DFT results

Crystal & System & Functional & Average nearest-neighbor distance ⟨d$_{NN}$⟩ [angstrom] & Thickness t measured between outermost atomic centres [angstrom] & Cell parameter a [angstrom] & avg. NN distance at the Al site (6 neighbors) [angstrom] \\
\hline
aluminum triiodide & sheet & PBE & 2.782 & 3.206 & 7.072 & 2.782 \\